Calculated properties

Nb4C3Si MAX phase; DFT-PBE; DOS within ~0.4 eV of E_F 0.407 states/eV per atom
tetragonal BiCdK (P4/nmm); DFT-PBEsol; c44 7.91 GPa; VRH Poisson's ratio 0.291; longitudinal wave velocity of the polycrystalline aggregate 2.451 km/s; transverse sound velocity v_t of the polycrystalline aggregate 1.331 km/s; elastic-constant Debye temperature T_D 137.9 K
8H-zinc sulphide, ε_biax = -1% in the (0001) plane; DFT-PBE; hole conductivity effective mass (directional harmonic mean) 0.421 m_e; strain energy 2.239 meV atom⁻¹; direction-averaged in-plane stress σ_ip (positive for tension) -1.518 GPa; vs measured: unstrained ZnS (phase not stated): hole mass 0.59 m_e
SbNbSe4 (P-6m2); rVV10; lowest optical phonon frequency at Γ (imaginary shown as negative) 10.15 1/cm
hexagonal CuNa2LiSe2 (P-6m2); DFT (LDA) (remark: doubtful); hole conductivity effective mass (directional harmonic mean) 0.175 m_e
monoclinic ordered Ga0.625Al0.375N (Cm), uniaxial strain ε = +2% along [001]; DFT-PBE; calculated band gap 2.57 eV
orthorhombic AuTe2I (Pmma), ε_biax = +2.4% in the (001) plane; DFT-PBEsol (remark: doubtful); DOS within ~0.2 eV of E_F 0.119 states/eV per atom
tetragonal SnPbF2Br2 (P4mm); DFT-r2SCAN; V/N 22.2 Å^3/atom
hexagonal GaBS2 (P-6m2), ε_biax = +2.4% in the (0001) plane, all other strains zero; HSE06@PBE; calculated E_g (direct) 3.066 eV
HfSi5Ge6 (Cm); DFT-PBE; crystallographic density D_x 4.508 g/cm³; nearest-neighbor distance averaged over all atoms 2.439 Å; cell length a 13.44 Å; length of lattice vector b 3.989 Å; c-axis length 11.45 Å; β angle of the conventional unit cell 115.2 °
tetragonal TaTiVC3 (I4mm), ε_biax = +1.6% in the (001) plane, all other strains zero; DFT-PBE; DOS within ~0.2 eV of E_F 0.452 states/eV per atom; strain energy 11.74 meV atom⁻¹; direction-averaged in-plane stress σ_ip (positive for tension) 10.85 GPa
Mg5ZnO6 (P2/m), -3.6% uniaxial strain along [001]; rigid-ion Morse (force field); strain energy 10.07 meV atom⁻¹; σ (uniaxial, tension positive) -9.269 GPa